G0W0@ωB97X-D3(BJ)//ωB97X-D3(BJ) run on gaseous ZrMeF, name: fluoro(methyl)zirconium (remark: not checked against measurements; a ground state's spin is unsure) finished: binding energy of occupied level 7 counted down from the HOMO, degenerate levels counted once = 14.8 eV, binding energy of occupied level 8 counted down from the HOMO, degenerate levels counted once = 21.5 eV, binding energy of occupied level 9 counted down from the HOMO, degenerate levels counted once = 33.9 eV, binding energy of occupied level 10 counted down from the HOMO, degenerate levels counted once = 36.1 eV, binding energy of occupied level 11 counted down from the HOMO, degenerate levels counted once = 37.3 eV, binding energy of occupied level 12 counted down from the HOMO, degenerate levels counted once = 38.2 eV
rev-vdW-DF2 run on adsorbate-free Al(111) surface, ordered monolayer of the phosphonic acid C18H39O3P (R-PO(OH)2 → RPO3* + H2, R = octadecyl) (remark: not checked against measurements; a thicker slab binds a little more weakly; a small difference, which magnifies errors; at one density or more, the molecules pull a cation off the surface, and may etch it) finished: ΔE per added molecule (4.15 → 4.84 molecules/nm², ΔE < 0 favorable) = -8.7 eV
RPBE at r2SCAN's lattice run on monoclinic HfO2, silicon-niobium pair (Si_Hf–Nb_Hf), q = -1, point group C1 finished: average Si–O bond length over 2 bonds to the defect Si = 1.727 Å
r2SCAN on HSE06 geometries run on GaN, manganese-arsenic pair (Mn_Ga–As_N), q = +1, S = 3/2, approximate Cs symmetry finished: net unpaired spin on all arsenic atoms combined = -0.13 electrons, net unpaired spin on all gallium atoms combined = 0.10 electrons, net unpaired spin on all manganese atoms combined = 2.97 electrons, net unpaired spin on all nitrogen atoms combined = 0.06 electrons